Simulation summary

crystal, symmetry, system, theory, remark, surface formation energy [J/m2], observed
monoclinic ordered Sn0.5Ge0.5Te, "Cm, No. 8", "(010)-oriented surface, 8.6 Å film", PBEsol, -, 0.32, -
orthorhombic ZrO2, "Pnma, No. 62", "(001)-oriented surface, 4.8 Å film", r2SCAN, -, 0.87, "ZrO2 (monoclinic, P21/c): mean surface energy 1.9 J/m² (surface enthalpy, derived from calorimetric data)"
orthorhombic CaPtGa, "Pnma, No. 62", "(010)-oriented surface, 8.8 Å film", PBEsol, -, 1.11, -
trigonal Ir2ZnSi2, "P-3m1, No. 164", "(0001)-oriented surface, 11.0 Å film", rev-vdW-DF2, doubtful: it includes the strain energy of another functional's geometry, 1.52, -
orthorhombic HfTaNbC3, "Imm2, No. 44", "(100)-oriented surface, 9.5 Å film", r2SCAN+SOC, doubtful: it includes the strain energy of another functional's geometry, 3.53, -
orthorhombic CoFe, "Cmme, No. 67", "(001)-oriented surface, 7.9 Å film", PBEsol, -, 2.87, -
rock-salt YN, -, "(001)-oriented surface, 14.7 Å film", PBEsol, doubtful: it includes the strain energy of another functional's geometry, 1.15, -
HgZnTe2, R3m, "(11-20) surface, 4.4 Å film", PBE+D3, doubtful: it includes the strain energy of another functional's geometry, 0.27, -
alpha-TeO2, "P4_12_12, No. 92", "(001)-oriented surface, 5.6 Å film", PBE, doubtful: it includes the strain energy of another functional's geometry, 0.95, -
orthorhombic ScTaO4, "Cmmm, No. 65", "(100)-oriented surface, 13.3 Å film", PET-OMAD-S (machine-learned potential), -, 1.81, -
NbCrN, P4/nmm, "(100) surface, 6.0 Å film", PBEsol, -, 3.37, -
monoclinic La4N3H3, "P2/m, No. 10", "(100)-oriented surface, 6.0 Å film", PET-OMAD-S (machine-learned potential), -, 0.55, -
Al, Fm-3m, "(001) surface, 18.1 Å film", MEAM (force field), -, 0.85, "Al (fcc, Fm-3m): mean surface energy 1.14 J/m²"
CuInSe2, R3m, "(11-20) surface, 6.1 Å film", PBEsol, -, 0.38, -
rhombohedral SrCdF4, "R-3m, No. 166", "(11-20)-oriented surface, 4.0 Å film", PBEsol, -, 0.43, -
trigonal Pb2SnSSe2, "P3m1, No. 156", "(11-20)-oriented surface, 4.3 Å film", PET-MAD-S 1.6 (machine-learned potential), -, 0.18, -
tetragonal TiAu3, "I4/mmm, No. 139", "(100)-oriented surface, 4.3 Å film", PBEsol, doubtful: it includes the strain energy of another functional's geometry, 1.66, -
ZrNiSi2, Pmn21, "(100) surface, 3.8 Å film", PBEsol, -, 1.71, -
Ni2GeSi, Pmc21, "(010) surface, 5.7 Å film", PBEsol, doubtful: it includes the strain energy of another functional's geometry, 2.33, -
tetragonal TiPt8, "I4/mmm, No. 139", "(001)-oriented surface, 5.9 Å film", PBE, -, 2.05, -
C49 TiSi2, Cmcm, "(001) surface, 7.1 Å film", PW91, doubtful: it includes the strain energy of another functional's geometry, 1.54, -
ScNbC2, R-3m, "(10-10) surface, 5.5 Å film", PBEsol, -, 3.83, -
NaNO2, Imm2, "(100) surface, 5.3 Å film", r2SCAN, -, 0.27, -
rock-salt SnAs, "Fm-3m, No. 225", "(001)-oriented surface, 8.6 Å film", RPBE+D3, doubtful: it includes the strain energy of another functional's geometry, 0.58, -